First-principles data

1. the reaction CH3I* → CH3* + I* on Ni-terminated δ-Ni2Si(100) (axes b < a < c): optB88-vdW//rev-vdW-DF2 (remark: the same calculation in rev-vdW-DF2 missed its lab check) E_a from the adsorbed reactant 0.48 eV, transition-state energy relative to the gas-phase reactant -0.63 eV